Crystal; System; Theory; Single-atom spring constant k_max along the stiffest direction with all other atoms clamped [eV/Å²]; Self-force constant along the middle principal axis with the rest of the lattice frozen [eV/Å²]; Lowest eigenvalue of the single-atom Hessian (all other atoms frozen) [eV/Å²]
InP; O_P-Si_In associate, charge 0, Cs symmetry, atom: the defect's O, with 1 Si and 1 In as neighbours; DFT-r2SCAN; 30.5; 3.00; 2.60